Calculated properties

* La2RhPt4Ga3 (No. 115): DFT (r2SCAN) density of states at the Fermi level with spin-orbit coupling 0.65 per eV per atom
* Sc3Hf (Pmm2): DFT (r2SCAN) density of states at the Fermi level with spin-orbit coupling 1.16 per eV per atom, cohesive energy with SOC 4.47 eV/atom
* LaPdAuSn2 (No. 11): DFT (r2SCAN) density of states at the Fermi level with spin-orbit coupling 0.43 per eV per atom
* CaLaRhAu (Amm2): DFT (r2SCAN) density of states at the Fermi level with spin-orbit coupling 0.54 per eV per atom
* Pt5CuAg2 (No. 139): DFT (r2SCAN) density of states at the Fermi level with spin-orbit coupling 0.89 per eV per atom
* Zr5BiP2 (No. 140): DFT (r2SCAN) density of states at the Fermi level with spin-orbit coupling 0.48 per eV per atom
* Pb2MnReO6 (No. 12): r2SCAN+U density of states at the Fermi level with spin-orbit coupling 0.26 per eV per atom
* TaNbRu2 (P4/mmm): DFT (r2SCAN) density of states at the Fermi level with spin-orbit coupling 0.82 per eV per atom, cohesive energy with SOC 6.85 eV/atom
* V2IrC (No. 194): DFT (r2SCAN) density of states at the Fermi level with spin-orbit coupling 0.62 per eV per atom, cohesive energy with SOC 6.44 eV/atom
* V3CSb (Cmcm): DFT (r2SCAN) density of states at the Fermi level with spin-orbit coupling 0.61 per eV per atom
* Nb2PtAu (No. 123): DFT (r2SCAN) density of states at the Fermi level with spin-orbit coupling 0.65 per eV per atom
* Rb3KHg2F9 (No. 164): DFT (r2SCAN) density of states at the Fermi level with spin-orbit coupling 0.19 per eV per atom
* Hf2Cu2GeSiAs2 (No. 115): DFT (r2SCAN) density of states at the Fermi level with spin-orbit coupling 0.14 per eV per atom
* Y5Cu2Te2 (No. 64): r2SCAN+rVV10 density of states at the Fermi level with spin-orbit coupling 0.68 per eV per atom
* Ti2TaPt (No. 40): DFT (r2SCAN) density of states at the Fermi level with spin-orbit coupling 0.71 per eV per atom, cohesive energy with SOC 6.15 eV/atom
* Zr5InPb3 (No. 193): DFT (r2SCAN) density of states at the Fermi level with spin-orbit coupling 0.58 per eV per atom
* PdPtAg14 (No. 38): DFT (r2SCAN) density of states at the Fermi level with spin-orbit coupling 0.30 per eV per atom
* TaNSe (No. 166): r2SCAN+rVV10 density of states at the Fermi level with spin-orbit coupling 0.05 per eV per atom
* Hf2VSe6 (No. 12): r2SCAN+rVV10 density of states at the Fermi level with spin-orbit coupling 0.37 per eV per atom
* Hf3NiCu2Zn3 (No. 189): DFT (r2SCAN) density of states at the Fermi level with spin-orbit coupling 0.73 per eV per atom, cohesive energy with SOC 4.16 eV/atom
* Hf4AuC2Sb (P-6m2): DFT (r2SCAN) density of states at the Fermi level with spin-orbit coupling 0.54 per eV per atom
* Pd8Pt2Sb (No. 12): DFT (r2SCAN) density of states at the Fermi level with spin-orbit coupling 0.94 per eV per atom
* TaIr4Al3 (P4/mmm): DFT (r2SCAN) density of states at the Fermi level with spin-orbit coupling 0.21 per eV per atom, cohesive energy with SOC 6.44 eV/atom
* CoNi6Sb (No. 123): DFT (r2SCAN) density of states at the Fermi level with spin-orbit coupling 0.81 per eV per atom